Computed values

Calculations on In7Au4Mg3 (C2/m, monoclinic) with r2SCAN yield an optical reflectivity R at 450 nm of 80 %, an optical reflectivity R at 550 nm of 80 %, an optical reflectivity R at 633 nm of 80 % and an optical reflectivity R at 650 nm of 80 %. Calculations on SnFe3Zr2 (P63/mmc, hexagonal) with r2SCAN yield an optical reflectivity R at 450 nm of 51 %, an optical reflectivity R at 550 nm of 53 %, an optical reflectivity R at 633 nm of 58 % and an optical reflectivity R at 650 nm of 59 %. With r2SCAN, we obtain for Zn6Gd2Ge3 (P-62m, hexagonal) an optical reflectivity R at 450 nm of 60 %, an optical reflectivity R at 550 nm of 60 %, an optical reflectivity R at 633 nm of 57 % and an optical reflectivity R at 650 nm of 57 %. Calculations on Ir2Rh (P-3m1, trigonal) with r2SCAN yield an optical reflectivity R at 450 nm of 77 %, an optical reflectivity R at 550 nm of 77 %, an optical reflectivity R at 633 nm of 77 % and an optical reflectivity R at 650 nm of 77 %. With r2SCAN, we obtain for AlPt6Ge (I-42m, tetragonal) an optical reflectivity R at 450 nm of 59 %, an optical reflectivity R at 550 nm of 58 %, an optical reflectivity R at 633 nm of 58 % and an optical reflectivity R at 650 nm of 58 %. With r2SCAN, we obtain for AlZnPdBa (R3m, rhombohedral) an optical reflectivity R at 450 nm of 44 %, an optical reflectivity R at 550 nm of 58 %, an optical reflectivity R at 633 nm of 60 % and an optical reflectivity R at 650 nm of 60 %. Calculations on PdPtSn2 (P21/m) with r2SCAN yield an optical reflectivity R at 450 nm of 57 %, an optical reflectivity R at 550 nm of 61 %, an optical reflectivity R at 633 nm of 66 % and an optical reflectivity R at 650 nm of 67 %. Calculations on IrCoNb (P63/mmc, hexagonal) with r2SCAN yield an optical reflectivity R at 450 nm of 56 %, an optical reflectivity R at 550 nm of 56 %, an optical reflectivity R at 633 nm of 58 % and an optical reflectivity R at 650 nm of 58 %. With r2SCAN, we obtain for Rh6CaSi4 (P-6m2, hexagonal) an optical reflectivity R at 450 nm of 49 %, an optical reflectivity R at 550 nm of 54 %, an optical reflectivity R at 633 nm of 53 % and an optical reflectivity R at 650 nm of 53 %. Calculations on AlWV2 (P4/mmm, tetragonal) with r2SCAN yield an optical reflectivity R at 450 nm of 57 %, an optical reflectivity R at 550 nm of 55 %, an optical reflectivity R at 633 nm of 55 % and an optical reflectivity R at 650 nm of 55 %. Calculations on Ga2La3Ge2 (C2/m, monoclinic) with r2SCAN yield an optical reflectivity R at 450 nm of 45 %, an optical reflectivity R at 550 nm of 47 %, an optical reflectivity R at 633 nm of 48 % and an optical reflectivity R at 650 nm of 48 %. Calculations on Sn4GaMg3Ba2 (P-4m2, tetragonal) with r2SCAN yield an optical reflectivity R at 450 nm of 56 %, an optical reflectivity R at 550 nm of 53 %, an optical reflectivity R at 633 nm of 51 % and an optical reflectivity R at 650 nm of 51 %. With r2SCAN, we obtain for GaZn2Rh5Y2 (P4/mbm, tetragonal) an optical reflectivity R at 450 nm of 45 %, an optical reflectivity R at 550 nm of 54 %, an optical reflectivity R at 633 nm of 58 % and an optical reflectivity R at 650 nm of 58 %. With r2SCAN, we obtain for Mg4Ag5Au (C2/m) an optical reflectivity R at 450 nm of 77 %, an optical reflectivity R at 550 nm of 73 %, an optical reflectivity R at 633 nm of 74 % and an optical reflectivity R at 650 nm of 75 %. Calculations on AgTe (C2/m, monoclinic) with r2SCAN+rVV10 yield an optical reflectivity R at 450 nm of 40 %, an optical reflectivity R at 550 nm of 34 %, an optical reflectivity R at 633 nm of 30 % and an optical reflectivity R at 650 nm of 30 %. With r2SCAN, we obtain for AlNb2TaB8 (P6/mmm, hexagonal) an optical reflectivity R at 450 nm of 51 %, an optical reflectivity R at 550 nm of 55 %, an optical reflectivity R at 633 nm of 61 % and an optical reflectivity R at 650 nm of 62 %. With r2SCAN, we obtain for Pd2CaSi2 (I4/mmm, tetragonal) an optical reflectivity R at 450 nm of 44 %, an optical reflectivity R at 550 nm of 57 %, an optical reflectivity R at 633 nm of 67 % and an optical reflectivity R at 650 nm of 66 %. With r2SCAN, we obtain for Y3Pt2Si2 (Cmcm) an optical reflectivity R at 450 nm of 40 %, an optical reflectivity R at 550 nm of 51 %, an optical reflectivity R at 633 nm of 50 % and an optical reflectivity R at 650 nm of 50 %. Calculations on Mg8ScY2 (C2/m, monoclinic) with r2SCAN yield an optical reflectivity R at 450 nm of 63 %, an optical reflectivity R at 550 nm of 62 %, an optical reflectivity R at 633 nm of 64 % and an optical reflectivity R at 650 nm of 65 %. With r2SCAN, we obtain for AlRuMo2 (Immm, orthorhombic) an optical reflectivity R at 450 nm of 60 %, an optical reflectivity R at 550 nm of 56 %, an optical reflectivity R at 633 nm of 53 % and an optical reflectivity R at 650 nm of 53 %. With r2SCAN, we obtain for Sn4Cu3MgSr2 (P-4m2, tetragonal) an optical reflectivity R at 450 nm of 43 %, an optical reflectivity R at 550 nm of 36 %, an optical reflectivity R at 633 nm of 46 % and an optical reflectivity R at 650 nm of 49 %. Calculations on Al3Pd2Eu (P6/mmm, hexagonal) with r2SCAN yield an optical reflectivity R at 450 nm of 49 %, an optical reflectivity R at 550 nm of 57 %, an optical reflectivity R at 633 nm of 63 % and an optical reflectivity R at 650 nm of 65 %. Calculations on Zr2GeAs3 (P-4m2, tetragonal) with r2SCAN yield an optical reflectivity R at 450 nm of 51 %, an optical reflectivity R at 550 nm of 49 %, an optical reflectivity R at 633 nm of 46 % and an optical reflectivity R at 650 nm of 47 %. Calculations on IrHoGe (Pnma, orthorhombic) with r2SCAN yield an optical reflectivity R at 450 nm of 41 %, an optical reflectivity R at 550 nm of 42 %, an optical reflectivity R at 633 nm of 42 % and an optical reflectivity R at 650 nm of 43 %. With r2SCAN, we obtain for BaAuGa2 (Cmcm) an optical reflectivity R at 450 nm of 47 %, an optical reflectivity R at 550 nm of 48 %, an optical reflectivity R at 633 nm of 51 % and an optical reflectivity R at 650 nm of 52 %. Calculations on GaZn2Ni3 (P4/mmm, tetragonal) with r2SCAN yield an optical reflectivity R at 450 nm of 37 %, an optical reflectivity R at 550 nm of 53 %, an optical reflectivity R at 633 nm of 61 % and an optical reflectivity R at 650 nm of 62 %. Calculations on CaCuGe (Pnma) with r2SCAN yield an optical reflectivity R at 450 nm of 53 %, an optical reflectivity R at 550 nm of 48 %, an optical reflectivity R at 633 nm of 43 % and an optical reflectivity R at 650 nm of 42 %. With r2SCAN, we obtain for CuIrY2 (P4/mmm, tetragonal) an optical reflectivity R at 450 nm of 41 %, an optical reflectivity R at 550 nm of 44 %, an optical reflectivity R at 633 nm of 50 % and an optical reflectivity R at 650 nm of 50 %. With r2SCAN, we obtain for Pt2DySi2 (P4/nmm, tetragonal) an optical reflectivity R at 450 nm of 35 %, an optical reflectivity R at 550 nm of 42 %, an optical reflectivity R at 633 nm of 47 % and an optical reflectivity R at 650 nm of 49 %. Calculations on NiPt6Si2 (C2/m) with r2SCAN yield an optical reflectivity R at 450 nm of 54 %, an optical reflectivity R at 550 nm of 60 %, an optical reflectivity R at 633 nm of 65 % and an optical reflectivity R at 650 nm of 65 %. Calculations on Sr2MgIr2Ga (Ibam) with r2SCAN yield an optical reflectivity R at 450 nm of 54 %, an optical reflectivity R at 550 nm of 55 %, an optical reflectivity R at 633 nm of 58 % and an optical reflectivity R at 650 nm of 58 %. With r2SCAN, we obtain for IrBi2AgO6 (R3, rhombohedral) an optical reflectivity R at 450 nm of 18 %, an optical reflectivity R at 550 nm of 18 %, an optical reflectivity R at 633 nm of 16 % and an optical reflectivity R at 650 nm of 15 %.